Calculations on the reaction SiH3(g) + H* → SiH4(g) (abstraction by a radical) at a surface C atom on SiC (4H polytype, (000-1) face, H-covered) (simulation cell of area 0.98 nm²) with r²SCAN+rVV10 (remark: charges from the smooth valence density) yield a Bader charge QB (reacting C, TS) of -2.19 e, a Bader charge QB (reacting H, TS) of -0.41 e and a Bader charge QB (reacting Si, TS) of 2.38 e.